compound & case & method & remark & change from the bulk in the spacing between cation layers 1 and 2 (counted from the surface, mean of both faces) [%] & change from the bulk in the spacing between cation layers 2 and 3 (counted from the surface, mean of both faces) [%] & change from the bulk in the spacing between cation layers 3 and 4 (counted from the surface, mean of both faces) [%] & change from the bulk in the spacing between cation layers 4 and 5 (counted from the surface, mean of both faces) [%] \\
\hline
freestanding (112)-oriented tetragonal Hf$_{0.5}$Zr$_{0.5}$O$_2$ (P42/nmc) thin film with a thickness of 8 cation layers & Miller indices referred to a 3.6 × 3.6 × 5.2 Å cell, alternating Hf and Zr planes, under -1.5% biaxial strain, clean surfaces & r2SCAN+rVV10 & this method missed its lab check & -14.1 & 6.8 & 4.9 & -2.8 \\